We ran ωB97M-V/C-PCM//B3LYP-D4 on the wet-etch step in which H3PO4 in water breaks the Si-O bond of the SiO2 cluster model SiF3-OSiH3 (3 further explicit waters, etchant at 1 mol/L, associative path) (remark: this method missed its lab check) and found that its Gibbs free energy of the product complex relative to the separated reactants at 25 °C is 23.4 kJ/mol.

When C_O defect near the interface between amorphous HfO2 and the amorphous InGa3Zn2O8 beneath it (6.8 Å into the amorphous InGa3Zn2O8 from interface 2) is calculated with DFT (r2SCAN) (remark: one site in one model; one charge is only metastable; the glass itself may hold the carrier; the defect moves or rebonds away from this site; includes a wider rearrangement of the stack; an unsure charge correction; the same calculation in HSE06 missed its lab check), the E_t − E_v (+6/-2), a-InGa3Zn2O8 is 2.01 eV.